At the r²SCAN level, a neutral native As interstitial in ordered AlP0.5As0.5 (space group R3m, No. 160) (52-atom supercell, referenced to the pure elements) (remark: doubtful: it includes the strain energy of another functional's geometry) shows a defect formation enthalpy ΔHf of 3.97 eV.